First-principles data

| formula | case | functional | remark | result |
|---|---|---|---|---|
| gas-phase reaction NiBr2 → NiBr + Br | - | a collision-limit estimate on CCSD(T)//PBE0-D3(BJ) | not checked against measurements; the program warned about an electronic state | maximum possible log10 k∞ at 200 °C, k∞ in s⁻¹ -18.2; maximum possible log10 k∞ at 300 °C, k∞ in s⁻¹ -12.1; maximum possible log10 k∞ at 400 °C, k∞ in s⁻¹ -7.9 |
| gas-phase reaction W(CO)5(NCMe) → W(CO)5 + MeCN | NCMe: acetonitrile | a collision-limit estimate on r²SCAN-D4//PBE0-D3(BJ) | not checked against measurements | maximum possible log10 k∞ at 200 °C, k∞ in s⁻¹ 1.1; maximum possible log10 k∞ at 300 °C, k∞ in s⁻¹ 4.0; maximum possible log10 k∞ at 400 °C, k∞ in s⁻¹ 6.1 |
| the gas-phase reaction Ag(iPr-amd) → Ag + iPr-amd | iPr-amd: N,N'-diisopropylacetamidinato | a collision-limit estimate on PBE0-D3(BJ) | not checked against measurements | maximum possible log10 k∞ at 300 °C, k∞ in s⁻¹ 0.4; maximum possible log10 k∞ at 400 °C, k∞ in s⁻¹ 2.9 |
| gas-phase reaction Ru(CO)4(CNMe) → Ru(CO)4 + CNMe | CNMe: methyl isocyanide | a collision-limit estimate on ωB97M(2)//PBE0-D3(BJ) | not checked against measurements | maximum possible log10 k∞ at 200 °C, k∞ in s⁻¹ -0.2 |
| gas-phase reaction Ir(Me-amd)3 → Ir(Me-amd)2 + Me-amd | Me-amd: N,N'-dimethylacetamidinato | a collision-limit estimate on PBE0-D3(BJ) | not checked against measurements | maximum possible log10 k∞ at 400 °C, k∞ in s⁻¹ -0.1 |
| the gas-phase reaction W(CO)5(CNMe) → W(CO)4(CNMe) + CO | CNMe: methyl isocyanide | a collision-limit estimate on CCSD(T)//PBE0-D3(BJ) | not checked against measurements | maximum possible log10 k∞ at 200 °C, k∞ in s⁻¹ -1.3; maximum possible log10 k∞ at 300 °C, k∞ in s⁻¹ 2.2; maximum possible log10 k∞ at 400 °C, k∞ in s⁻¹ 4.7 |
| gas-phase reaction RuCl2 → RuCl + Cl | - | a collision-limit estimate on CCSD(T)//PBE0-D3(BJ) | not checked against measurements; spin-orbit coupling is treated only roughly; the program warned about an electronic state | maximum possible log10 k∞ at 200 °C, k∞ in s⁻¹ -27.6; maximum possible log10 k∞ at 300 °C, k∞ in s⁻¹ -19.9; maximum possible log10 k∞ at 400 °C, k∞ in s⁻¹ -14.5 |
| the gas-phase reaction W(CO)5(PF3) → W(CO)5 + PF3 | - | a collision-limit estimate on r²SCAN-D4//PBE0-D3(BJ) | not checked against measurements | maximum possible log10 k∞ at 200 °C, k∞ in s⁻¹ -0.9; maximum possible log10 k∞ at 300 °C, k∞ in s⁻¹ 2.5; maximum possible log10 k∞ at 400 °C, k∞ in s⁻¹ 4.9 |
| gas-phase reaction SnCl3(OAc) → SnCl3 + OAc | - | a collision-limit estimate on CCSD(T)//PBE0-D3(BJ) | not checked against measurements; the program warned about an electronic state | maximum possible log10 k∞ at 200 °C, k∞ in s⁻¹ -20.5; maximum possible log10 k∞ at 300 °C, k∞ in s⁻¹ -13.5; maximum possible log10 k∞ at 400 °C, k∞ in s⁻¹ -8.6 |
| gas-phase reaction TaCl5(NH3) → TaCl5 + NH3 | - | a collision-limit estimate on ωB97M-V//PBE0-D3(BJ) | not checked against measurements | maximum possible log10 k∞ at 200 °C, k∞ in s⁻¹ 4.4; maximum possible log10 k∞ at 300 °C, k∞ in s⁻¹ 6.7; maximum possible log10 k∞ at 400 °C, k∞ in s⁻¹ 8.2 |
| the gas-phase reaction [Sc(OMe)3]2 → 2 Sc(OMe)3 | - | a collision-limit estimate on CCSD(T)//PBE0-D3(BJ) | not checked against measurements | maximum possible log10 k∞ at 200 °C, k∞ in s⁻¹ -11.1; maximum possible log10 k∞ at 300 °C, k∞ in s⁻¹ -5.7; maximum possible log10 k∞ at 400 °C, k∞ in s⁻¹ -1.9 |
| gas-phase reaction ZnCl2(AsH3) → ZnCl2 + AsH3 | - | a collision-limit estimate on ωB97M-V//PBE0-D3(BJ) | not checked against measurements; at the collision or kT/h limit | maximum possible log10 k∞ at 400 °C, k∞ in s⁻¹ 13.1 |
| gas-phase reaction Cr(CO)5(NMe3) → Cr(CO)5 + NMe3 | - | a collision-limit estimate on ωB97M(2)//PBE0-D3(BJ) | not checked against measurements | maximum possible log10 k∞ at 200 °C, k∞ in s⁻¹ 2.0; maximum possible log10 k∞ at 300 °C, k∞ in s⁻¹ 4.8; maximum possible log10 k∞ at 400 °C, k∞ in s⁻¹ 6.8 |
| gas-phase reaction Ge(Me-amd)2 → Ge(Me-amd) + Me-amd | Me-amd: N,N'-dimethylacetamidinato | a collision-limit estimate on ωB97M-V//PBE0-D3(BJ) | not checked against measurements | maximum possible log10 k∞ at 400 °C, k∞ in s⁻¹ -2.7 |
| gas-phase reaction ZnCpMe → ZnMe + Cp | - | a collision-limit estimate on CCSD(T)//PBE0-D3(BJ) | not checked against measurements | maximum possible log10 k∞ at 200 °C, k∞ in s⁻¹ -17.7; maximum possible log10 k∞ at 300 °C, k∞ in s⁻¹ -11.3; maximum possible log10 k∞ at 400 °C, k∞ in s⁻¹ -6.7 |
| gas-phase reaction Hf(iPr)(OMe)3 → Hf(OMe)3 + iPr | - | a collision-limit estimate on PBE0-D3(BJ) | not checked against measurements | maximum possible log10 k∞ at 200 °C, k∞ in s⁻¹ -9.2; maximum possible log10 k∞ at 300 °C, k∞ in s⁻¹ -4.0; maximum possible log10 k∞ at 400 °C, k∞ in s⁻¹ -0.4 |
| gas-phase reaction InMe2(CF3) → InMe2 + CF3 | - | a collision-limit estimate on r²SCAN-D4//PBE0-D3(BJ) | not checked against measurements | maximum possible log10 k∞ at 200 °C, k∞ in s⁻¹ -8.6; maximum possible log10 k∞ at 300 °C, k∞ in s⁻¹ -3.9; maximum possible log10 k∞ at 400 °C, k∞ in s⁻¹ -0.5 |
| gas-phase reaction WOF4(AsH3) → WOF4 + AsH3 | - | a collision-limit estimate on ωB97M(2)//PBE0-D3(BJ) | not checked against measurements | maximum possible log10 k∞ at 200 °C, k∞ in s⁻¹ 12.6 |
| the gas-phase reaction HfCpCl3 → HfCl3 + Cp | - | a collision-limit estimate on PBE0-D3(BJ) | not checked against measurements | maximum possible log10 k∞ at 200 °C, k∞ in s⁻¹ -27.3; maximum possible log10 k∞ at 300 °C, k∞ in s⁻¹ -19.1; maximum possible log10 k∞ at 400 °C, k∞ in s⁻¹ -13.5 |
| gas-phase reaction Mn(Me-amd)2 → Mn(Me-amd) + Me-amd | Me-amd: N,N'-dimethylacetamidinato | a collision-limit estimate on ωB97M-V//PBE0-D3(BJ) | not checked against measurements | maximum possible log10 k∞ at 200 °C, k∞ in s⁻¹ -22.4; maximum possible log10 k∞ at 300 °C, k∞ in s⁻¹ -14.9; maximum possible log10 k∞ at 400 °C, k∞ in s⁻¹ -9.7 |
| gas-phase reaction Rh(allyl)3 → Rh(allyl)2 + allyl | - | a collision-limit estimate on CCSD(T)//PBE0-D3(BJ) | not checked against measurements; the program warned about an electronic state | maximum possible log10 k∞ at 300 °C, k∞ in s⁻¹ -0.9 |
| the gas-phase reaction Co(OAc)3 → Co(OAc)2 + OAc | - | a collision-limit estimate on ωB97M-V//PBE0-D3(BJ) | not checked against measurements | maximum possible log10 k∞ at 300 °C, k∞ in s⁻¹ 1.6 |
| gas-phase reaction HfCpMe3 → HfCpMe2 + Me | - | a collision-limit estimate on ωB97M(2)//PBE0-D3(BJ) | not checked against measurements | maximum possible log10 k∞ at 200 °C, k∞ in s⁻¹ -18.5; maximum possible log10 k∞ at 300 °C, k∞ in s⁻¹ -12.2; maximum possible log10 k∞ at 400 °C, k∞ in s⁻¹ -7.8 |
| gas-phase reaction CuCp(NH3) → CuCp + NH3 | - | a collision-limit estimate on ωB97M-V//PBE0-D3(BJ) | not checked against measurements | maximum possible log10 k∞ at 200 °C, k∞ in s⁻¹ 1.4; maximum possible log10 k∞ at 300 °C, k∞ in s⁻¹ 4.1; maximum possible log10 k∞ at 400 °C, k∞ in s⁻¹ 6.0 |